First-principles data

Compound; Symmetry; System; Theory; Interatomic distance of the Ta-Ta neighbours stretched most by the load at 0% biaxial strain [Å]; Interatomic distance of the Ta-Ta neighbours stretched most by the load at 0.8% biaxial strain [Å]; Interatomic distance of the Ta-Ta neighbours stretched most by the load at 2% biaxial strain [Å]; Interatomic distance of the Ta-Ta neighbours stretched most by the load at 3% biaxial strain [Å]; Interatomic distance of the Ta-Ta neighbours stretched most by the load at 3.5% biaxial strain [Å]; Interatomic distance of the Ta-Ta neighbours stretched most by the load at 3.8% biaxial strain [Å]
Ta; Im-3m; in biaxial tension in (100), equal strains in the plane, free along its normal; r2SCAN; 3.303; 3.329; 3.369; 3.402; 3.419; 3.427